Calculated properties

Ge2Ni2Pd5Si2 (P3m1); LDA; density of states within about 0.4 eV of the Fermi level 0.382 states/eV per atom
NbV2O6 (P42/mnm), on the lattice of NbMo2O6; PBEsol; density of states within about 0.4 eV of the Fermi level 0.531 states/eV per atom; spin polarisation near the Fermi level 69.57 %; largest spin moment on one atom 1.296 μB
Ag6CuNi3Ru6 (Fmm2), sheared by +4.5% between the [001] and [100] axes; HSEsol; density of states within about 0.4 eV of the Fermi level 0.597 states/eV per atom
Al11Ti5 (P4mm), under uniaxial strain of +3.6% in the [110] direction, other dimensions fixed; HSE06; density of states within about 0.4 eV of the Fermi level 0.318 states/eV per atom
Cu2MgO3 (Pmmn), sheared by +6.75% between the [001] and [010] axes; MGGAC; density of states within about 0.4 eV of the Fermi level 0.356 states/eV per atom
CsFeMnO6 (P-31m); r2SCAN (remark: not the ground state); density of states within about 0.4 eV of the Fermi level 0.402 states/eV per atom; spin polarisation near the Fermi level 73.57 %; largest spin moment on one atom 2.345 μB
SSe5Sn5Te4 (P3m1); LDA; density of states within about 0.4 eV of the Fermi level 0.309 states/eV per atom
Se8TiW3 (P-6m2); r2SCAN; density of states within about 0.4 eV of the Fermi level 0.159 states/eV per atom
Mo3NbSe6Te2 (P3m1), under 2 GPa pressure; TM; density of states within about 0.4 eV of the Fermi level 0.289 states/eV per atom
Ti3Al3CN5 (P3m1); OFR2; density of states within about 0.4 eV of the Fermi level 0.195 states/eV per atom
Mo2Se8TaV (Pmm2); HSE06+D3(BJ); density of states within about 0.4 eV of the Fermi level 0.202 states/eV per atom; spin polarisation near the Fermi level -19.45 %; largest spin moment on one atom 1.141 μB
Mo8TaW2 (C2/m); PBEsol; density of states within about 0.4 eV of the Fermi level 0.546 states/eV per atom; shear modulus (Hill average) 129.9 GPa; Young's modulus (Hill average) 337.9 GPa; Poisson's ratio (Hill average) 0.300; longitudinal speed of sound in a polycrystal 5.973 km/s; transverse speed of sound in a polycrystal 3.192 km/s
CoFe3Pt4 (I4/mmm); r2SCAN (remark: not the ground state; doubtful: the cells may be in different spin or electronic states, so their differences needn't come from the stated change); density of states within about 0.4 eV of the Fermi level 0.588 states/eV per atom; spin polarisation near the Fermi level -35.10 %
MgHfPtZn (P4/nmm); HSE06; density of states within about 0.4 eV of the Fermi level 0.328 states/eV per atom
IrPt2Ru3Sn3Ti3 (Imm2), uniaxial strain ε = +1.5% along [100]; r2SCAN (remark: doubtful: the average over energy may be far from the value at the Fermi level itself, and can even change the other way); density of states within about 0.4 eV of the Fermi level 0.326 states/eV per atom
La3TiAl2O9 (P-3m1); r2SCAN (remark: doubtful: the run may have ended in a false, metastable or unconverged electronic or spin state); density of states within about 0.4 eV of the Fermi level 0.266 states/eV per atom; largest spin moment on one atom 0.689 μB
Ge2Ir7Si2 (P3m1); r²SCAN+rVV10; density of states within about 0.4 eV of the Fermi level 0.511 states/eV per atom
Au8Fe2Nb (C2/m), keeping the NbFe2Pd8 lattice; r2SCAN; density of states within about 0.4 eV of the Fermi level 0.472 states/eV per atom; spin polarisation near the Fermi level -32.97 %; largest spin moment on one atom 3.132 μB
NiPd3Sb4Zr4 (Fmm2); optB88-vdW; density of states within about 0.4 eV of the Fermi level 0.773 states/eV per atom
AuSn2Sb3 (Cc); HLE17; density of states within about 0.4 eV of the Fermi level 0.193 states/eV per atom
S5Se3TaW3 (Cm), +2% (100) biaxial strain, out-of-plane dimension fixed; GFN1-xTB (tight binding); density of states within about 0.4 eV of the Fermi level 0.416 states/eV per atom
Au2Ba3P4Zn2 (P-3m1), under 6 GPa pressure; PBEsol; density of states within about 0.4 eV of the Fermi level 0.196 states/eV per atom
SiSe2 (Pa-3); r²SCAN+rVV10; density of states within about 0.4 eV of the Fermi level 0.345 states/eV per atom
Co3IrNi (Imm2), ε_biax = +1% in the (010) plane; r2SCAN; density of states within about 0.4 eV of the Fermi level 1.000 states/eV per atom; largest spin moment on one atom 2.015 μB; energy relative to the unstrained cell 1.109 meV/atom; mean in-plane stress, positive in tension 1.894 GPa
Sc3Si4Zn4 (Immm); PBEsol; density of states within about 0.4 eV of the Fermi level 0.460 states/eV per atom
Cd2Zr (I41/amd); r2SCAN; density of states within about 0.4 eV of the Fermi level 0.853 states/eV per atom
AgBi2Cu4Ni5 (Cm); HSE06; density of states within about 0.4 eV of the Fermi level 0.365 states/eV per atom
Fe3Mn2Pt3 (R3m), under 9 GPa pressure; PBEsol (remark: doubtful: the cells may be in different spin or electronic states, so their differences needn't come from the stated change); density of states within about 0.4 eV of the Fermi level 1.127 states/eV per atom; largest spin moment on one atom 2.702 μB
In4S3Si (P2/c); r²SCAN+D4; density of states within about 0.4 eV of the Fermi level 0.229 states/eV per atom; energy relative to the I4/mmm order 9.378 meV/atom
Pb3Si13 (R3m), uniaxial strain ε = +3% along [0001]; HSE06; density of states within about 0.4 eV of the Fermi level 0.117 states/eV per atom
CaRhS6Sr2 (P21/c); PBEsol; density of states within about 0.4 eV of the Fermi level 0.552 states/eV per atom
CoMnTi6 (Pmmm); r2SCAN; density of states within about 0.4 eV of the Fermi level 1.157 states/eV per atom; energy relative to the I4/mmm order -2.818 meV/atom